At the r²SCAN level, an O atom (bonded to 1 In, 1 Ga and 2 Zn; 2.99 Å from the defect) at an O vacancy (charge +2; the missing O was bonded to 2 In and 2 Zn; nearest metals Zn at 1.6 Å, Zn at 1.9 Å, In at 2.5 Å, In at 2.6 Å and Ga at 3.0 Å) in amorphous InGaZnO4 (cooled at 270 K/ps) (remark: such values missed their lab check; a learned potential made the glass; includes a lasting rearrangement of the glass) shows a NQCC C_Q for ¹⁷O of -3.08 MHz and an asymmetry parameter of the nuclear quadrupole interaction of 0.89.